First-principles data

r²SCAN run on B-doped Σ19 (116)[11̄0] symmetric tilt grain boundary of bcc Mo, interstitial, 3.27 solute atoms per nm² finished: shortest boron-molybdenum distance = 2.23 Å, Bader charge of the B solute = -1.17 e, additional expansion perpendicular to the boundary plane vs. the clean boundary = 0.07 Å